Simulation summary

Crystal; Space group; System; Functional; Remark; Result
hexagonal La₂O₃; -; C replacing La, charge +3, spin 1, about C1 symmetry, nucleus: La with 7 O at 2.35 to 2.77 Å, 2.77 Å from the atom with the most spin; r2SCAN on HSE06 geometries; "a lower, rearranged state exists; not fully relaxed; the isotropic part lacks core polarization"; "isotropic hyperfine constant a_iso of ¹³⁹La -11.3 MHz; ¹³⁹La dipolar hyperfine term A_dip (A∥ = A_iso + 2A_dip) 0.84 MHz"
ZrSiO4; I41/amd; vacancy of O, charge -1, spin 1/2, about Cs symmetry, nucleus: Zr with 7 O at 2.11 to 2.29 Å, 3.56 Å from the atom with the most spin; r2SCAN on HSE06 geometries; -; site spin magnetisation (Voronoi-cell integration) 0.043 electrons
the reaction CHOH* → CH* + OH* on Si-terminated C54-TiSi2(111); -; -; rev-vdW-DF2; -; "C-O bond length in the transition state (breaking bond) 1.87 Å; absolute value of the transition-state imaginary frequency, frozen slab 368 1/cm; net QTAIM charge on the adsorbate in the transition state -1.58 e; change in forward activation energy on including zero-point energy -0.07 eV"
F atom loss from gaseous SnF₄(OH₂) to form SnF₃(OH₂); -; -; r2SCAN-D4//ωB97X-D3(BJ); not checked against measurements; bond dissociation energy (BDE) at 0 K 4.66 eV
a shorted capacitor of wurtzite AlN (0001) between N-ended NbN(111) electrodes; -; 8 cation planes thick, rock-salt NbN strained to fit the film, abrupt single-domain model; TASK on r2SCAN+rVV10 geometries; "not checked against measurements; an electrode reconstructed"; out-of-plane electric field E_film (negative if opposed to the polarization P) -6.6 MV/cm
isolated neutral Na–Kr diatomic system; -; lowest electronic state found, spin-unrestricted; scalar-relativistic r2SCAN; -; "⟨S²⟩(R = 1.8 Å) 0.75; ⟨S²⟩(R = 2 Å) 0.75; ⟨S²⟩(R = 2.2 Å) 0.75; ⟨S²⟩(R = 2.4 Å) 0.75; ⟨S²⟩(R = 2.6 Å) 0.75; ⟨S²⟩(R = 2.8 Å) 0.75"
gas-phase dissociation SnMe3(OiPr) → SnMe3 + OiPr; -; -; PBE0-D3(BJ)//ωB97X-D3(BJ); not checked against measurements; bond dissociation energy (BDE) at 0 K 3.39 eV
MgAu2Ga; P63/mmc; -; PBEsol; not checked against measurements; "aa component of the squared intraband plasma frequency, (ħω_p,aa)² 53.2 eV²; square of the intraband plasma energy along the c axis 18.1 eV²"
clean W(110) surface; -; "methoxo(methyl)bis(methylcyclopentadienyl)hafnium adsorbed on a full inhibitor layer of pyridine (bound by pyridine → C5H4N* + ½ H2; 4.7 per nm²), 1.48 nm² cell"; rev-vdW-DF2//r2SCAN+rVV10; not checked against measurements; molecular adsorption energy (negative if bound) -0.60 eV
WF6 adsorbed on bare In0.5Ga0.5As(110); -; coverage 0.69 per nm², intact; r2SCAN+rVV10; the alloy is an ordered stand-in; "E_def,surf 0.29 eV; deformation energy of the adsorbate 1.46 eV; interaction energy between the distorted adsorbate and distorted surface -2.46 eV; nonlocal correlation contribution to the adsorption energy (dispersion) -0.36 eV"
the reaction Mo(NH)Cl3* → Mo(HCl)NCl2* on Mo/N-terminated β-Mo2N(001); -; -; r2SCAN+rVV10//rev-vdW-DF2; "the same calculation in rev-vdW-DF2 missed its lab check; the program warned about an electronic state; no saddle was found on the path"; forward barrier on the proposed reaction coordinate, measured from the adsorbed reactant 2.30 eV
Re impurity at the bcc-Mo Σ13(510)[001] STGB; -; one solute atom per 0.76 nm²; r2SCAN; not checked against measurements; solute segregation energy at the fracture surface, lowest-energy site of both surfaces, relative to a substitutional site in bulk Mo (negative means attraction to the surface) -0.12 eV
coherent Pt/ZrN(100) film-substrate system, with Pt strained to the bare substrate; -; -; rev-vdW-DF2; the same calculation in r2SCAN+rVV10 missed its lab check on wetting; layer-resolved formation energy per atom, ML 3, relative to unstrained bulk metal 0.04 eV
amorphous In-Ga-Zn oxide (In:Ga:Zn = 5:1:3); -; "Zn atom (bonded to 4 O; 3.24 Å from the defect) at an O vacancy (charge 0; the missing O was bonded to 1 Ga and 2 Zn; nearest metals Ga at 1.6 Å, Zn at 1.7 Å, Zn at 1.7 Å, Zn at 3.0 Å and Zn at 3.2 Å)"; HSE06 on r2SCAN geometries; "such values missed their lab check; a learned potential made the glass"; nuclear quadrupole coupling constant C_Q of ⁶⁷Zn 26.1 MHz
the gas-phase dissociative electron attachment e⁻ + SeO2(OH)2 → SeO2(OH) + OH⁻; -; -; CCSD(T)//ωB97X-D3(BJ); not checked against measurements; thermochemical threshold at 0 K 1.16 eV
reaction Ta(N(CH3)2)4N* → Ta(N(CH3)2)4* + N* on N-terminated ε-TaN(10-11); -; -; r2SCAN+rVV10//rev-vdW-DF2; this method puts whole depositions too far uphill; reaction energy at infinite separation of the adsorbed species 0.61 eV